formula & space group & system & theory & remark & equilibrium vacancy-mechanism diffusion activation energy Q, measured from its lowest-energy site [eV] \\
\hline
Ag & No. 225 & solute W atoms & PBEsol on r2SCAN geometries & the same calculation in r2SCAN missed its lab check on differences between solutes & 2.40 \\
W & No. 223 & solute Pt atoms & PBEsol on r2SCAN geometries & the same calculation in r2SCAN missed its lab check on differences between solutes & 6.88 \\